DFT-r2SCAN run on 4H-carborundum, fluorine at the carbon position neighboring a carbon vacancy defect, 4H polytype, charge -1, C1 symmetry, atom: the defect's F, with 1 Si as neighbours finished: Einstein frequency along the stiffest axis (all other atoms fixed) = 650 1/cm, single-atom vibrational frequency along the axis of intermediate stiffness with all other atoms frozen = 257 1/cm, Einstein-oscillator wavenumber ν̃_E for one atom vibrating along its axis of smallest force constant in an otherwise rigid lattice = 237 1/cm
PBEsol at r2SCAN's lattice run on monoclinic hafnium dioxide (P2₁/c), carbon at the oxygen position neighboring magnesium at the hafnium position, charge -2, at a 3-fold site of O, C1 symmetry, atom: the defect's C, with 1 O and 3 Hf as neighbours finished: Einstein frequency along the stiffest axis (all other atoms fixed) = 753 1/cm
PBEsol at r2SCAN's lattice run on elemental silicon (Si), aluminum substitutional neighboring interstitial copper, charge 0, C3v symmetry, atom: the defect's Al, with 4 Si and 1 Cu as neighbours finished: ωE (stiffest axis, all other atoms clamped, 64-site cell, 1 k-point) = 431 1/cm
HSE06 at r2SCAN's lattice run on β-Si3N4 (P63/m), O on N's site next to a vacancy of N, charge -1, Cs symmetry, atom: the defect's O, with 2 Si as neighbours finished: Einstein frequency along the stiffest axis (all other atoms fixed) = 864 1/cm
DFT-r2SCAN run on Si2N2O (Cmc21), N on O's site next to N on O's site, charge +2, C1 but nearly Cs symmetry, atom: the other of the defect's two N, with 1 N and 2 Si as neighbours finished: Einstein frequency along the stiffest axis (all other atoms fixed) = 1024 1/cm, single-atom vibrational frequency along the axis of intermediate stiffness with all other atoms frozen = 737 1/cm, Einstein-oscillator wavenumber ν̃_E for one atom vibrating along its axis of smallest force constant in an otherwise rigid lattice = 459 1/cm
DFT-r2SCAN run on alpha-quartz silicon(IV) oxide (P3₂21), carbon at the oxygen position neighboring sulfur at the oxygen position, charge +1, C1 symmetry, atom: the defect's C, with 1 S and 2 Si as neighbours finished: Einstein frequency along the stiffest axis (all other atoms fixed) = 900 1/cm, single-atom vibrational frequency along the axis of intermediate stiffness with all other atoms frozen = 729 1/cm, Einstein-oscillator wavenumber ν̃_E for one atom vibrating along its axis of smallest force constant in an otherwise rigid lattice = 397 1/cm
DFT-r2SCAN run on baddeleyite (zirconium oxide), carbon at the oxygen position neighboring silicon at the zirconium position, charge +2, at a 3-fold site of O, C1 symmetry, atom: the defect's Si, with 4 O and 1 C as neighbours finished: Einstein frequency along the stiffest axis (all other atoms fixed) = 608 1/cm, single-atom vibrational frequency along the axis of intermediate stiffness with all other atoms frozen = 526 1/cm, Einstein-oscillator wavenumber ν̃_E for one atom vibrating along its axis of smallest force constant in an otherwise rigid lattice = 418 1/cm
DFT-r2SCAN run on wurtzite ZnO (P63mc), F on O's site next to N on O's site, charge 0, Cs symmetry, atom: the defect's F, with 4 Zn as neighbours finished: Einstein frequency along the stiffest axis (all other atoms fixed) = 283 1/cm, single-atom vibrational frequency along the axis of intermediate stiffness with all other atoms frozen = 266 1/cm, Einstein-oscillator wavenumber ν̃_E for one atom vibrating along its axis of smallest force constant in an otherwise rigid lattice = 211 1/cm
DFT-r2SCAN run on gallium monoarsenide (GaAs), silicon at the arsenic position, charge -1, Td symmetry, atom: the defect's Si, with 4 Ga as neighbours finished: Einstein frequency along the stiffest axis (all other atoms fixed) = 356 1/cm, single-atom vibrational frequency along the axis of intermediate stiffness with all other atoms frozen = 356 1/cm, Einstein-oscillator wavenumber ν̃_E for one atom vibrating along its axis of smallest force constant in an otherwise rigid lattice = 355 1/cm